With r2SCAN, we obtain for MnZn2Al [P4/mmm, no. 123] an average net Bader charge per Mn atom of 0.05 e, an average net Bader charge per Zn atom of -0.43 e and an average net Bader charge per Al atom of 0.80 e. Calculations on Sr2GaTiO6 [Fm-3m, no. 225] with r2SCAN yield an average net Bader charge per Sr atom of 1.63 e, an average net Bader charge per Ga atom of 2.03 e, an average net Bader charge per Ti atom of 2.33 e and an average net Bader charge per O atom of -1.27 e.